{"compound": "NaNpVCl6", "space_group": "P-31c", "method": "r2SCAN+U", "V/N [A^3/atom]": 26.6}
{"compound": "monoclinic C5NbZr5", "space_group": "C2/m, #12", "method": "r²SCAN", "V/N [A^3/atom]": 13.8}
{"compound": "monoclinic AsGaRh2", "space_group": "P21/c, #14", "method": "r²SCAN", "V/N [A^3/atom]": 15.3}
{"compound": "tetragonal CuHfSc", "space_group": "P4/nmm, #129", "method": "r²SCAN", "V/N [A^3/atom]": 19.1}
{"compound": "quaternary Heusler AlCoMnNi", "method": "r²SCAN", "V/N [A^3/atom]": 11.8}
{"compound": "orthorhombic Ce2Te5", "space_group": "Cmcm, #63", "method": "r2SCAN+rVV10", "V/N [A^3/atom]": 31.3}
{"compound": "trigonal Br9Cr2Cs3Sr", "space_group": "P-3m1, #164", "method": "r2SCAN+U+rVV10", "V/N [A^3/atom]": 33.0}
{"compound": "monoclinic Co3O16P4Sn", "space_group": "Pm, #6", "method": "r2SCAN+U", "V/N [A^3/atom]": 11.5}
{"compound": "monoclinic GeNaNpO5", "space_group": "C2/c, #15", "method": "r²SCAN", "V/N [A^3/atom]": 14.5}
{"compound": "tetragonal PdRh3Ti8", "space_group": "P4/mmm, #123", "method": "r²SCAN", "V/N [A^3/atom]": 15.4}
{"compound": "tetragonal CaIn8Mn4", "space_group": "I4/mmm, #139", "method": "r²SCAN", "V/N [A^3/atom]": 21.6}
{"compound": "Ni21Sn2B6", "space_group": "Fm-3m", "method": "r²SCAN", "V/N [A^3/atom]": 9.9}